Within LDA, Ga4P2AsSb (Pmm2) (remark: doubtful) is found to have a direction-averaged hole mass m$_h$ (harmonic mean) of 0.104 m₀.
Within PBE, ZrHf2N4 (R3m) is found to have a direction-averaged hole mass m$_h$ (harmonic mean) of 0.633 m₀.
K2Sn2PSb (P3m1) was studied in PW91 (remark: doubtful: the gap is so narrow that the bands may be inverted), where its direction-averaged hole mass m$_h$ (harmonic mean) equals 0.220 m₀.
Al1 As2 In2 P1 (Imm2) was studied in r2SCAN, where its direction-averaged hole mass m$_h$ (harmonic mean) equals 0.176 m₀.
Within PBEsol, Al1 Ga2 N5 Sc2 (I4mm) (remark: doubtful: the gap is so narrow that the bands may be inverted) is found to have a direction-averaged hole mass m$_h$ (harmonic mean) of 0.368 m₀.
Within PBE, Cu2 In1 O4 Sc1 (P$\bar{3}$m1) (-3% equibiaxial strain in (0001)) (remark: doubtful) is found to have a direction-averaged hole mass m$_h$ (harmonic mean) of 1.313 m₀ and an energy relative to the unstrained structure of 16.54 meV per atom.
Within MS2, yttrium tantalate (YTaO$_4$) (P2$_1$/c) is found to have a direction-averaged hole mass m$_h$ (harmonic mean) of 3.329 m₀.
Al1 Nb1 O8 Ta1 Y1 (P2) (+2% strain along [010], no Poisson relaxation) was studied in PBEsol, where its direction-averaged hole mass m$_h$ (harmonic mean) equals 1.957 m₀, its energy relative to the unstrained structure equals 3.019 meV per atom and its uniaxial stress (+ tensile, − compressive) equals 4.226 GPa.
Within LAK, Ba1 Hf2 O6 Sr1 (P4/mmm) (remark: doubtful) is found to have a direction-averaged hole mass m$_h$ (harmonic mean) of 1.253 m₀.
Se2 Te1 Zn3 (P6$_3$mc) was studied in PBE, where its direction-averaged hole mass m$_h$ (harmonic mean) equals 0.242 m₀.
Within PBE+D3(BJ), ZnZrI6 (R3) (+3% shear strain between [11-20] and [1-100]) is found to have a direction-averaged hole mass m$_h$ (harmonic mean) of 0.692 m₀, an energy relative to the unstrained structure of 0.881 meV per atom and a shear component of the stress tensor of 0.257 GPa.
rutile tin dioxide (P4$_2$/mnm) (+0.8% equibiaxial strain in (001)) was studied in revTPSS, where its direction-averaged hole mass m$_h$ (harmonic mean) equals 1.392 m₀, its energy relative to the unstrained structure equals 1.264 meV per atom and its ⟨σ$_∥$⟩ (tension positive) equals 2.268 GPa.
Within r2SCAN, cubic potassium hexabromoplatinate(IV) (Fm$\bar{3}$m) (sheared by +1.2% between the [110] and [001] axes) is found to have a direction-averaged hole mass m$_h$ (harmonic mean) of 1.107 m₀, an energy relative to the unstrained structure of 0.136 meV per atom and a shear component of the stress tensor of 0.118 GPa.
Within PBEsol, Cd3 Se2 Te2 Zn1 (Pm) is found to have a direction-averaged hole mass m$_h$ (harmonic mean) of 0.142 m₀.
Within PBEsol, Cu2 Ga1 O4 Sc1 (P$\bar{3}$m1) (remark: doubtful) is found to have a direction-averaged hole mass m$_h$ (harmonic mean) of 1.180 m₀.
Cd7 S1 Se6 (Imm2) was studied in PBEsol, where its direction-averaged hole mass m$_h$ (harmonic mean) equals 0.151 m₀.
As1 Ga2 P1 (P3m1) was studied in PBE+D3(BJ), where its direction-averaged hole mass m$_h$ (harmonic mean) equals 0.139 m₀.
Within PBEsol, Hf1 O4 Zr1 (P4/mmm) (remark: doubtful) is found to have a direction-averaged hole mass m$_h$ (harmonic mean) of 0.711 m₀.
Within PBE+D3(BJ), Hf1 Pt1 S4 (P2/m) is found to have a direction-averaged hole mass m$_h$ (harmonic mean) of 0.562 m₀.
Li2 Nb1 O6 V1 (Amm2) was studied in PBEsol (remark: doubtful), where its direction-averaged hole mass m$_h$ (harmonic mean) equals 3.022 m₀.
Al1 Ga1 In4 P6 (Cm) was studied in PBE+D3(BJ), where its direction-averaged hole mass m$_h$ (harmonic mean) equals 0.182 m₀.
Within PBEsol, Hf3 O8 Zr1 (I$\bar{4}$2m) (remark: doubtful) is found to have a direction-averaged hole mass m$_h$ (harmonic mean) of 1.221 m₀.
zinc selenide (ZnSe) (R3m) (same cell size and shape as ZnS) was studied in PBEsol, where its direction-averaged hole mass m$_h$ (harmonic mean) equals 0.273 m₀. In experiments on unstrained ZnSe (zincblende, F-43m), the hole mass is 0.6 m_e (300 K).
O6 Sb2 W1 (Aea2) was studied in r2SCAN, where its direction-averaged hole mass m$_h$ (harmonic mean) equals 1.860 m₀.
Within PBEsol, Bi1 Cu4 Li1 O4 (C2) ((001) plane strained biaxially by -1.5%, remaining dimensions unchanged) is found to have a direction-averaged hole mass m$_h$ (harmonic mean) of 1.552 m₀, an energy relative to the unstrained structure of 3.009 meV per atom and a ⟨σ$_∥$⟩ (tension positive) of -2.117 GPa.
Bi2 Ge1 S2 Te2 (R3m) was studied in r2SCAN+rVV10, where its direction-averaged hole mass m$_h$ (harmonic mean) equals 1.406 m₀.
Within r2SCAN, Mo1 O9 W2 (P$\bar{3}$m1) (remark: doubtful) is found to have a direction-averaged hole mass m$_h$ (harmonic mean) of 1.660 m₀.
Cd4 Hg1 S5 (Imm2) (+3% equibiaxial strain in (001)) was studied in PBEsol, where its direction-averaged hole mass m$_h$ (harmonic mean) equals 0.186 m₀, its energy relative to the unstrained structure equals 6.176 meV per atom and its ⟨σ$_∥$⟩ (tension positive) equals 1.310 GPa.
Within PBE, Ga5AlP3As3 (Pmm2) (+1% uniaxial strain along [001]) is found to have a direction-averaged hole mass m$_h$ (harmonic mean) of 0.172 m₀.
In1 N4 Sc3 (R$\bar{3}$m) (+3.6% strain along [1$\bar{1}$00], no Poisson relaxation) was studied in PBE, where its direction-averaged hole mass m$_h$ (harmonic mean) equals 0.411 m₀, its energy relative to the unstrained structure equals 16.81 meV per atom and its uniaxial stress (+ tensile, − compressive) equals 12.48 GPa.
Within LDA, ilmenite-type zinc metastannate (+3% equibiaxial strain in (0001)) is found to have a direction-averaged hole mass m$_h$ (harmonic mean) of 2.505 m₀.
TiSiC2 (Cm) was studied in PBE, where its direction-averaged hole mass m$_h$ (harmonic mean) equals 0.872 m₀.